clean silicon (001) 2×1 surface with SB steps of the rebonded type, reaction Si2H6(g) → Si2H5* + H* (dissociative adsorption) at the two atoms of the upper terrace's last dimer (bare Si and bare Si), 4.73 nm² simulation cell | transition-state theory on rev-vdW-DF2//r²SCAN+rVV10 (remark: r2SCAN+rVV10 missed its lab check on barriers; the steps were kept buckled, though a level form with spins is lower in some methods) | log10 of the number of barrier crossings per second per free site from the gas at 1 Torr, 400 °C 2.7 | log10 of the number of barrier crossings per second per free site from the gas at 1 Torr, 600 °C 2.5 | log10 of the number of barrier crossings per second per free site from the gas at 1 Torr, 800 °C 2.4 | log10 of the number of barrier crossings per second per free site from the gas at 1 Torr, 1000 °C 2.3 | log10 k (s⁻¹) for barrier crossing from the adsorbed state, 400 °C 9.0 | log10 k (s⁻¹) for barrier crossing from the adsorbed state, 600 °C 9.6
otherwise H-terminated Si(001)-(2×1), reaction Ge2H6(g) → GeH3* + GeH3* (dissociative adsorption; GeH3 goes to the Si atom and GeH3 to the Ge atom) at the two atoms of one dimer (bare Si and bare Ge), 2.36 nm² simulation cell | transition-state theory on ωB97M-V//r²SCAN+rVV10 (remark: r2SCAN+rVV10 missed its lab check on barriers; a lower path may exist) | log10 of the number of barrier crossings per second per free site from the gas at 1 Torr, 400 °C -0.7 | log10 of the number of barrier crossings per second per free site from the gas at 1 Torr, 600 °C -0.1 | log10 of the number of barrier crossings per second per free site from the gas at 1 Torr, 800 °C 0.4 | log10 of the number of barrier crossings per second per free site from the gas at 1 Torr, 1000 °C 0.7 | log10 k (s⁻¹) for barrier crossing from the adsorbed state, 400 °C 6.0 | log10 k (s⁻¹) for barrier crossing from the adsorbed state, 600 °C 7.5
(101) face of α-cristobalite (SiO2) bearing 4.9 single silanols (≡Si–OH) per square nanometre, reaction O-Si(OEt)3* + H → O-Si(OEt)2(OCHMe)* + H2 (hydrogen abstraction by a radical; following O-H* + Si(OEt)4 → O-Si(OEt)3* + EtOH; the grafted Si is bonded to one O of the surface), computational cell spanning 1.63 nm^2 | transition-state theory on HSE06-D3(BJ)//r²SCAN+rVV10 with a CCSD(T) cluster correction (remark: not checked against measurements) | log10 of the number of barrier crossings per second per free site from the gas at 1 Torr and 100 °C 1.4 | log10 of the number of barrier crossings per second per free site from the gas at 1 Torr and 200 °C 2.4 | log10 of the number of barrier crossings per second per free site from the gas at 1 Torr and 300 °C 3.0 | log10 of the number of barrier crossings per second per free site from the gas at 1 Torr and 400 °C 3.4
Ge(111), with one H on each top Ge atom, reaction Ge-H* + MoO2Cl2 → Ge-MoO2Cl* + HCl (ligand exchange on a hydrogen-ended surface), 1.25 nm² cell | transition-state theory on HSE06-D3(BJ)//r²SCAN+rVV10 (remark: not checked against measurements) | log10 of the number of barrier crossings per second per free site from the gas at 1 Torr, 100 °C -7.3 | log10 of the number of barrier crossings per second per free site from the gas at 1 Torr, 200 °C -5.5 | log10 of the number of barrier crossings per second per free site from the gas at 1 Torr, 300 °C -4.3 | log10 of the number of barrier crossings per second per free site from the gas at 1 Torr, 400 °C -3.4 | log10 k (s⁻¹) for barrier crossing from the adsorbed state, 100 °C -2.0 | log10 k (s⁻¹) for barrier crossing from the adsorbed state, 200 °C 1.1
F/NH-terminated β-Si3N4(0001) (6.0 F/nm², 6.0 NH/nm²), etch step (*N)2(*NH)SiF + CH3F(g) → (*N)2SiF2 + *NH(CH3) (CH3F breaking the Si-N back bond (to *NH)), lateral cell size: 1.50 nm² | transition-state theory on rev-vdW-DF2//r²SCAN+rVV10 (remark: r2SCAN+rVV10 missed its lab check on barriers; a lower path may exist) | decadic logarithm of the barrier-crossing frequency per vacant site in s⁻¹ from the gas at 1 Torr and 25 °C -53.2 | decadic logarithm of the barrier-crossing frequency per vacant site in s⁻¹ from the gas at 1 Torr and 250 °C -29.8 | decadic logarithm of the barrier-crossing frequency per vacant site in s⁻¹ from the gas at 1 Torr and 600 °C -17.1 | log₁₀ of the surface reaction rate constant k (s⁻¹) from the adsorbed state at 25 °C -48.2 | log₁₀ of the surface reaction rate constant k (s⁻¹) from the adsorbed state at 250 °C -22.9 | log₁₀ of the surface reaction rate constant k (s⁻¹) from the adsorbed state at 600 °C -9.4